Simulation summary

SrPd2Al [P6_3/mmc] by r2SCAN → room-temperature resistivity 10.7 micro-ohm cm
HfNbC2 [R-3m], +3% (11-20) biaxial strain, out-of-plane dimension fixed by PBEsol → room-temperature resistivity 26.1 micro-ohm cm
Mo2SiP [P4mm] by r2SCAN → room-temperature resistivity 16.8 micro-ohm cm
TiNbC2 [R-3m] by r2SCAN → room-temperature resistivity 19.2 micro-ohm cm
LaCuGe2 [R-3m] by PBEsol → room-temperature resistivity 34.8 micro-ohm cm
YScCu2 [P4/mmm] by r2SCAN → room-temperature resistivity 23.6 micro-ohm cm
Zr2Mo3N5 [P-6m2] by r2SCAN → room-temperature resistivity 48.4 micro-ohm cm
MgLaRh4 [F-43m] by PBEsol → room-temperature resistivity 56.2 micro-ohm cm
Y3LiCu2 [P4/mmm] by r2SCAN → room-temperature resistivity 32.7 micro-ohm cm
TiRuIrPt [Pmmm] by r2SCAN → room-temperature resistivity 16.4 micro-ohm cm
Rh3Sn [P63/mmc] by r2SCAN → room-temperature resistivity 32.4 micro-ohm cm
V3W [P4/mmm] by PBEsol → room-temperature resistivity 14.6 micro-ohm cm